HSE06 gives Li on Zn's site next to interstitial H in wurtzite ZnO in P63mc (remark: shallow levels aren't counted) an only stable charge of 0 e.
HSE06 gives Zn incorporated on the Ga sublattice (ZnGa) in GaSb-I (remark: shallow levels aren't counted) an only stable charge of -1 e.
HSE06 predicts that a H–H defect pair (H_i–H_i) in zinc-blende GaAs (remark: shallow levels aren't counted) has an only stable charge of 0 e.
HSE06 predicts that a Li–Be defect pair (Li_i–Be_Ga) in alpha-GaN (remark: shallow levels aren't counted) has an only stable charge of 0 e.
HSE06 predicts that a Sn–B defect pair (SnGe–BGe) in Ge-I (remark: shallow levels aren't counted) has an only stable charge of -1 e.
HSE06 predicts that a Si–S defect pair (SiGa–SAs) in CuAu-I ordered InGaAs2 (long-range-ordered alloy) (remark: shallow levels aren't counted) has an only stable charge of 2 e.
HSE06 predicts that a P–B defect pair (PSi–BSi) in 3C-SiC (remark: shallow levels aren't counted) has an only stable charge of 0 e.
HSE06 predicts that a Sn–Al defect pair (SnIn–AlZn) in monoclinic InGaZnO4 in P2/m (long-range-ordered alloy) (remark: shallow levels aren't counted) has an only stable charge of 2 e.